{"formula": "Rb2CaHgF6", "sg": "Fm-3m", "xc": "r2SCAN shifted to the HSE06 gap", "E_onset (direct absorption, α = 10/μm) [eV]": 7.14, "absorption coefficient at 589 nm from direct transitions [per μm]": 0.00, "maximum theoretical PV efficiency for a 0.5-micrometer-thick absorber (direct absorption only) [%]": 0.0}
{"formula": "CaLa3In2", "sg": "Pmma", "xc": "r²SCAN", "net magnetic moment μ [μ_B/atom]": 0.2}
{"formula": "GdPb₃", "sg": "Pm3̄m", "xc": "r²SCAN", "avg. Bader vol. (Gd) [Å3]": 20.9, "avg. Bader vol. (Pb) [Å3]": 31.4}
{"formula": "C₂₀H₁₈Fe₃N₄O₁₈", "sg": "P1̄", "xc": "r2SCAN+rVV10 shifted to the HSE06 gap", "refractive index n at 57° from [010] (λ = 589 nm)": 0.53, "index of refraction at 589 nm along a principal axis tilted 21° from a": 1.67, "n (λ = 589 nm, E at 35° to c)": 2.54}
{"formula": "C₁₆H₁₈Cu₃N₂O₁₈P₄", "sg": "P1̄", "xc": "r2SCAN+rVV10", "energy above the convex hull [meV per atom]": 210, "atomisation energy per atom [eV atom⁻¹]": 4.95, "density [g/cm3]": 2.36}
{"formula": "K₄OsO₄", "sg": "C2/m", "xc": "r²SCAN", "⟨q_Bader⟩(K) [e]": 0.82, "⟨q_Bader⟩(Os) [e]": 1.54, "⟨q_Bader⟩(O) [e]": -1.21}
{"formula": "SrCaCu2Sb2", "sg": "P-3m1", "xc": "r²SCAN", "⟨q_Bader⟩(Sr) [e]": 1.42, "⟨q_Bader⟩(Ca) [e]": 1.43, "⟨q_Bader⟩(Cu) [e]": -0.27, "⟨q_Bader⟩(Sb) [e]": -1.16}
{"formula": "Sc₂Rh₃Si₅", "sg": "C2/c", "xc": "r²SCAN", "g(EF) [per eV per atom]": 0.34}
{"formula": "La2NiN3", "sg": "Immm", "xc": "r²SCAN", "calculated bandgap energy [eV]": 0.0}
{"formula": "Co₈Ni", "sg": "I4/mmm", "xc": "r²SCAN", "shear modulus [GPa]": 103, "elastic modulus [GPa]": 265, "ν": 0.28, "density [g/cm3]": 9.04, "hydrostatic bulk modulus [GPa]": 205, "AU": 1.4}
{"formula": "LaY15O24", "sg": "C2", "xc": "r²SCAN", "mh* (3° from a*) [m₀]": 3.9, "hole mass 3° off the c-axis [m₀]": 6.3, "b-axis hole effective mass [m₀]": 10}
{"formula": "Rb₃Mn₂Br₇", "sg": "I4/mmm", "xc": "r2SCAN+U+rVV10", "pressure coefficient of the band gap dE_g/dP [meV/GPa]": 93.9, "calculated slope of Eg versus the natural logarithm of volume [eV]": -2.25, "calculated change in the smallest direct energy gap per unit volumetric strain [eV]": -3.45, "normalized volume derivative of the magnetic moment, (V/M)(dM/dV)": 0.09, "hydrostatic bulk modulus [GPa]": 24.0}
{"formula": "FeZrF₆", "sg": "Immm", "xc": "GW (G₀W₀@r2SCAN)", "calculated bandgap energy [eV]": 4.9}
{"formula": "DyCuSi", "sg": "P6₃/mmc", "xc": "r²SCAN", "⟨q_Bader⟩(Dy) [e]": 1.63, "⟨q_Bader⟩(Cu) [e]": -0.60, "⟨q_Bader⟩(Si) [e]": -1.03}
{"formula": "K3AuCl6", "sg": "P21/c", "xc": "r2SCAN+rVV10", "V/N [Å³/atom]": 28}
{"formula": "IrBiAs", "sg": "P21/c", "xc": "r²SCAN", "⟨q_Bader⟩(Ir) [e]": -0.52, "⟨q_Bader⟩(Bi) [e]": 0.52, "⟨q_Bader⟩(As) [e]": 0.00}
{"formula": "YNi₄In₆", "sg": "I4̄2m", "xc": "r²SCAN", "interband contribution to ε2 at 0.5 eV": 22, "interband contribution to ε2 at 0.75 eV": 27, "interband contribution to ε2 at 1 eV": 43, "interband contribution to ε2 at 1.25 eV": 30, "interband contribution to ε2 at 1.5 eV": 21, "interband contribution to ε2 at 2 eV": 28}
{"formula": "Nb₃NiAl₃Ge₂", "sg": "P6̄2m", "xc": "r²SCAN", "remark": "metallic, and in good metals electrons carry most of the heat", "ratio of bulk to shear moduli (K/G)": 2.22, "vl [km/s]": 6.28, "transverse speed of sound [km/s]": 3.33, "mean sound velocity vm [km/s]": 3.72, "Debye temperature [K]": 448, "κ_min [W/m-K]": 1.2}
{"formula": "LuNiGe", "sg": "Pnma", "xc": "r²SCAN", "reflectance (λ = 450 nm) [%]": 41, "reflectance (λ = 550 nm) [%]": 47, "reflectance (λ = 633 nm) [%]": 50, "reflectance (λ = 650 nm) [%]": 51}
{"formula": "KFeHfS₃", "sg": "P2₁/m", "xc": "r2SCAN shifted to the HSE06 gap", "RI (long-wavelength limit)": 2.63, "ε_inf": 6.91, "index of refraction at 589 nm": 3.03, "Δn(λ → ∞)": 0.520, "double refraction for 589 nm light": 1.047, "E_onset (direct absorption, α = 1/μm) [eV]": 1.69}
{"formula": "Ca₂Pd₂ZnGa", "sg": "Ibam", "xc": "r²SCAN", "width of the hyperbolic region [eV]": 0.00, "average interband dielectric loss factor ε″ over the 800–2500 nm band": 38}
{"formula": "Ti3Ru4Ga", "sg": "R-3m", "case": "99Ru Mössbauer spectrum", "xc": "r²SCAN", "site-averaged isomer shift δIS (rel. to Ru metal) [mm/s]": -0.16}
{"formula": "yttrium oxytelluride", "sg": "P6₃/mmc", "xc": "r2SCAN shifted to the HSE06 gap", "RI (long-wavelength limit)": 2.44, "ε_inf": 5.94, "index of refraction at 589 nm": 2.60, "Δn(λ → ∞)": 0.096, "double refraction for 589 nm light": 0.070, "E_onset (direct absorption, α = 1/μm) [eV]": 2.32}
{"formula": "strontium peroxide", "sg": "C2/c", "xc": "r²SCAN", "ΔE(VB1–VB2) [eV]": 0.00}
{"formula": "Y2Pt4InSn3", "sg": "P-4m2", "xc": "r²SCAN", "maximum ρλ over the transport axes [×10⁻¹⁶ Ω m²]": 20.6}
{"formula": "BaFe2O(BO3)2", "sg": "R32", "xc": "HSE06", "largest magnitude of the magnetisation integrated over one Fe-centred atomic sphere [Bohr magnetons]": 3.72}
{"formula": "Na2CaZn2Se4", "sg": "C2/m", "xc": "r2SCAN+rVV10", "electron effective mass for density of states calculations [m₀]": 0.23, "effective density of states in the conduction band at room temperature [per cm³]": 2.7e+18, "E_CB2 − E_CB1 [eV]": 0.41, "mh [m₀]": 0.72, "valence-band density-of-states effective mass [m₀]": 2.5, "Nv at room temperature [per cm³]": 9.8e+19}
{"formula": "BaMg₇Zn₅", "sg": "Imm2", "xc": "r²SCAN", "maximum ρλ over the transport axes [×10⁻¹⁶ Ω m²]": 25.0}
{"formula": "SrLaY2Ru", "sg": "P4/mmm", "xc": "r²SCAN", "ħω_p [eV]": 2.52, "root-mean-square Fermi velocity [×10⁵ m/s]": 3.53, "ρλ [×10⁻¹⁶ Ω m²]": 29.3, "lowest Drude plasma frequency [eV]": 2.27, "maximum plasma frequency [eV]": 2.95, "figure of merit ρλ along the optimal transport axis [×10⁻¹⁶ Ω m²]": 21.1}
{"formula": "Sr₃In₃Al₂", "sg": "C2/m", "xc": "r²SCAN", "reflectance (λ = 450 nm) [%]": 54, "reflectance (λ = 550 nm) [%]": 57, "reflectance (λ = 633 nm) [%]": 56, "reflectance (λ = 650 nm) [%]": 56}
{"formula": "K₂Mn₃(AsO₄)₃", "sg": "C2/c", "xc": "r2SCAN+U", "g(EF) [per eV per atom]": 0.050}
{"formula": "Sr₄InGa₂", "sg": "R3̄m", "xc": "r²SCAN", "magnetization [T]": 0.045, "DOS spin polarization at EF [%]": -80}